First-principles data

tetragonal V₄CuRe₃As₄ (space group No. 107) by HSEsol -> computed energy gap 0.00 eV